Computed values

formula  space group  method  remark  magnetization M [μ_B/atom]
rhombohedral MnTiTa₁₃W₁₃O₇₇  R3, No. 146  r2SCAN+rVV10  -  0.00
Ir6In2PbB3  P-62m  r²SCAN  -  0.00
orthorhombic MoPO₄  Cmcm, No. 63  r²SCAN  -  0.00
Ac4Cu3WO12  R-3c  r2SCAN+U  -  0.00
monoclinic PrCoSn₂  P2₁/m, No. 11  r²SCAN  4f moments left out  0.00
orthorhombic IrOsSbTeS₂  Pca2₁, No. 29  r2SCAN+rVV10  -  0.00
orthorhombic Mo₃TeS₅  Cmc2₁, No. 36  r2SCAN+rVV10  -  0.00
tetragonal CdIn₂SnN₄  I4̄2m, No. 121  HSE06+D3  -  0.00
monoclinic Ga₂Al₄O₉  C2/c, No. 15  HSE  -  0.00
orthorhombic CdBe₄PoTe₄  Imm2, No. 44  r2SCAN+rVV10  -  0.00
Ba2AgAsSe  P63/mmc  HSE  -  0.00
orthorhombic Mn₃Co₄Ge₆  Cmm2, No. 35  r²SCAN  -  0.80